DFT results

CaAuNiP2 (I-4m2)
functional: MACE-MPA-0 (machine-learned potential)
heat of formation: -0.55 eV per atom

Cl<sub>6</sub>CuK<sub>3</sub>Na (R-3m, No. 166)
functional: DFT (r2SCAN)
heat of formation: -1.73 eV per atom